Compound	Space group	Functional	Result
Hf2Rh5Ge	Pbam	r²SCAN	Hf 5d PDOS at EF (states/eV/Hf atom) 0.12; Rh 4d PDOS at EF (states/eV/Rh atom) 0.57; Ge 4s PDOS at EF (states/eV/Ge atom) 0.021; Ge 4p PDOS at EF (states/eV/Ge atom) 0.12
MnCo5Ga2	I4/mmm	r²SCAN	Mn 3d PDOS at EF (states/eV/Mn atom) 0.27; Co 3d PDOS at EF (states/eV/Co atom) 0.23; Ga 4s PDOS at EF (states/eV/Ga atom) 0.029; Ga 4p PDOS at EF (states/eV/Ga atom) 0.15
CuAsTe	Pnma	r²SCAN	Cu 3d PDOS at EF (states/eV/Cu atom) 0.10; As 4s PDOS at EF (states/eV/As atom) 0.014; As 4p PDOS at EF (states/eV/As atom) 0.17; Te 5s PDOS at EF (states/eV/Te atom) 0.006; Te 5p PDOS at EF (states/eV/Te atom) 0.21
Mg6Au5Sn	Immm	r²SCAN	Au 5d PDOS at EF (states/eV/Au atom) 0.045; Sn 5s PDOS at EF (states/eV/Sn atom) 0.044; Sn 5p PDOS at EF (states/eV/Sn atom) 0.49
CaEu2NbO6	P2_1/c	r²SCAN	Ca 3d PDOS at EF (states/eV/Ca atom) 0.011; Eu 5d PDOS at EF (states/eV/Eu atom) 0.019; Eu 4f PDOS at EF (states/eV/Eu atom) 4.96; Nb 4d PDOS at EF (states/eV/Nb atom) 0.031; O 2p PDOS at EF (states/eV/O atom) 0.051
Sc3CoIr2	Cmmm	r²SCAN	Sc 3d PDOS at EF (states/eV/Sc atom) 0.16; Co 3d PDOS at EF (states/eV/Co atom) 0.096; Ir 5d PDOS at EF (states/eV/Ir atom) 0.11
TiTaPd2	P4/mmm	r²SCAN	Ti 3d PDOS at EF (states/eV/Ti atom) 1.05; Ta 5d PDOS at EF (states/eV/Ta atom) 1.00; Pd 4d PDOS at EF (states/eV/Pd atom) 0.28
La5CoIn	P4/mmm	r²SCAN	La 5d PDOS at EF (states/eV/La atom) 1.19; La 4f PDOS at EF (states/eV/La atom) 0.13; Co 3d PDOS at EF (states/eV/Co atom) 0.56; In 5s PDOS at EF (states/eV/In atom) 0.027; In 5p PDOS at EF (states/eV/In atom) 0.34
Sc4Pd4Pt5	I4/m	r²SCAN	Sc 3d PDOS at EF (states/eV/Sc atom) 0.39; Pd 4d PDOS at EF (states/eV/Pd atom) 0.24; Pt 5d PDOS at EF (states/eV/Pt atom) 0.14
Rb3Pu2HfTe6	C2/m	r2SCAN+rVV10	Pu 6d PDOS at EF (states/eV/Pu atom) 0.22; Pu 5f PDOS at EF (states/eV/Pu atom) 3.29; Hf 5d PDOS at EF (states/eV/Hf atom) 0.88; Te 5s PDOS at EF (states/eV/Te atom) 0.004; Te 5p PDOS at EF (states/eV/Te atom) 0.039
Sc2TiCo3	Cmmm	r²SCAN	Sc 3d PDOS at EF (states/eV/Sc atom) 0.26; Ti 3d PDOS at EF (states/eV/Ti atom) 0.42; Co 3d PDOS at EF (states/eV/Co atom) 0.14
Pd3CuAg2	P-3m1	r²SCAN	Pd 4d PDOS at EF (states/eV/Pd atom) 0.66; Cu 3d PDOS at EF (states/eV/Cu atom) 0.13; Ag 4d PDOS at EF (states/eV/Ag atom) 0.033
SrAgGa2Ge	Imm2	r²SCAN	Sr 4d PDOS at EF (states/eV/Sr atom) 0.24; Ag 4d PDOS at EF (states/eV/Ag atom) 0.056; Ga 4s PDOS at EF (states/eV/Ga atom) 0.050; Ga 4p PDOS at EF (states/eV/Ga atom) 0.20; Ge 4s PDOS at EF (states/eV/Ge atom) 0.025; Ge 4p PDOS at EF (states/eV/Ge atom) 0.24
Sc6RhIn5	Cmmm	r²SCAN	Sc 3d PDOS at EF (states/eV/Sc atom) 0.76; Rh 4d PDOS at EF (states/eV/Rh atom) 0.59; In 5s PDOS at EF (states/eV/In atom) 0.028; In 5p PDOS at EF (states/eV/In atom) 0.15
AuSb2S2	P21/m	r2SCAN+rVV10	Au 5d PDOS at EF (states/eV/Au atom) 0.066; Sb 5s PDOS at EF (states/eV/Sb atom) 0.014; Sb 5p PDOS at EF (states/eV/Sb atom) 0.28; S 3p PDOS at EF (states/eV/S atom) 0.077
Sm2Pt3Ge5	Ibam	r²SCAN	Sm 5d PDOS at EF (states/eV/Sm atom) 0.29; Pt 5d PDOS at EF (states/eV/Pt atom) 0.19; Ge 4s PDOS at EF (states/eV/Ge atom) 0.047; Ge 4p PDOS at EF (states/eV/Ge atom) 0.18
BaPrMn2O6	P4/mmm	r2SCAN+U	Ba 5d PDOS at EF (states/eV/Ba atom) 0.002; Pr 5d PDOS at EF (states/eV/Pr atom) 0.003; Mn 3d PDOS at EF (states/eV/Mn atom) 0.25; O 2p PDOS at EF (states/eV/O atom) 0.058
Y2PtGa	P2_1/m	r²SCAN	Y 4d PDOS at EF (states/eV/Y atom) 0.67; Pt 5d PDOS at EF (states/eV/Pt atom) 0.20; Ga 4s PDOS at EF (states/eV/Ga atom) 0.028; Ga 4p PDOS at EF (states/eV/Ga atom) 0.94
Pd2AgAs	P4/mmm	r²SCAN	Pd 4d PDOS at EF (states/eV/Pd atom) 0.27; Ag 4d PDOS at EF (states/eV/Ag atom) 0.042; As 4s PDOS at EF (states/eV/As atom) 0.11; As 4p PDOS at EF (states/eV/As atom) 0.36
Nb4C3N	P2/c	r²SCAN	Nb 4d PDOS at EF (states/eV/Nb atom) 0.42; C 2p PDOS at EF (states/eV/C atom) 0.11; N 2p PDOS at EF (states/eV/N atom) 0.14
Ni2CuAl2	C2/c	r²SCAN	Ni 3d PDOS at EF (states/eV/Ni atom) 0.44; Cu 3d PDOS at EF (states/eV/Cu atom) 0.096; Al 3p PDOS at EF (states/eV/Al atom) 0.26
BaCaMgGa	F-43m	r²SCAN	Ba 5d PDOS at EF (states/eV/Ba atom) 0.75; Ca 3d PDOS at EF (states/eV/Ca atom) 0.57; Ga 4s PDOS at EF (states/eV/Ga atom) 0.035; Ga 4p PDOS at EF (states/eV/Ga atom) 1.26
Ti2PdSn	I4/mmm	r²SCAN	Ti 3d PDOS at EF (states/eV/Ti atom) 1.00; Pd 4d PDOS at EF (states/eV/Pd atom) 0.24; Sn 5s PDOS at EF (states/eV/Sn atom) 0.010; Sn 5p PDOS at EF (states/eV/Sn atom) 0.24
Zr2TiNiPd3As4	Pm	r²SCAN	Zr 4d PDOS at EF (states/eV/Zr atom) 0.34; Ti 3d PDOS at EF (states/eV/Ti atom) 0.44; Ni 3d PDOS at EF (states/eV/Ni atom) 0.22; Pd 4d PDOS at EF (states/eV/Pd atom) 0.080; As 4s PDOS at EF (states/eV/As atom) 0.005; As 4p PDOS at EF (states/eV/As atom) 0.070
La5Si3N	I4/mcm	r²SCAN	La 5d PDOS at EF (states/eV/La atom) 0.89; La 4f PDOS at EF (states/eV/La atom) 0.068; Si 3p PDOS at EF (states/eV/Si atom) 0.12; N 2p PDOS at EF (states/eV/N atom) 0.069
Mn3RhS6	R-3	r²SCAN	Mn 3d PDOS at EF (states/eV/Mn atom) 0.44; Rh 4d PDOS at EF (states/eV/Rh atom) 0.53; S 3p PDOS at EF (states/eV/S atom) 0.33
Pd8Bi2Se	Immm	r²SCAN	Pd 4d PDOS at EF (states/eV/Pd atom) 0.39; Bi 6s PDOS at EF (states/eV/Bi atom) 0.17; Bi 6p PDOS at EF (states/eV/Bi atom) 0.49; Se 4p PDOS at EF (states/eV/Se atom) 0.46
HgOsO4	C2/c	r2SCAN+rVV10	Hg 5d PDOS at EF (states/eV/Hg atom) 0.008; Os 5d PDOS at EF (states/eV/Os atom) 0.89; O 2p PDOS at EF (states/eV/O atom) 0.29
ThTiPt4Al2	R-3m	r²SCAN	Th 6d PDOS at EF (states/eV/Th atom) 0.38; Th 5f PDOS at EF (states/eV/Th atom) 0.12; Ti 3d PDOS at EF (states/eV/Ti atom) 0.51; Pt 5d PDOS at EF (states/eV/Pt atom) 0.22; Al 3p PDOS at EF (states/eV/Al atom) 0.22
NiMnSe4	P2/m	r2SCAN+rVV10	Ni 3d PDOS at EF (states/eV/Ni atom) 0.46; Mn 3d PDOS at EF (states/eV/Mn atom) 0.11; Se 4p PDOS at EF (states/eV/Se atom) 0.34
TaNbMoRh	P4mm	r²SCAN	Ta 5d PDOS at EF (states/eV/Ta atom) 0.63; Nb 4d PDOS at EF (states/eV/Nb atom) 0.89; Mo 4d PDOS at EF (states/eV/Mo atom) 0.30; Rh 4d PDOS at EF (states/eV/Rh atom) 0.72
La2Ni16Ga	R3m	r²SCAN	La 5d PDOS at EF (states/eV/La atom) 0.31; La 4f PDOS at EF (states/eV/La atom) 0.046; Ni 3d PDOS at EF (states/eV/Ni atom) 1.05; Ga 4s PDOS at EF (states/eV/Ga atom) 0.13; Ga 4p PDOS at EF (states/eV/Ga atom) 0.25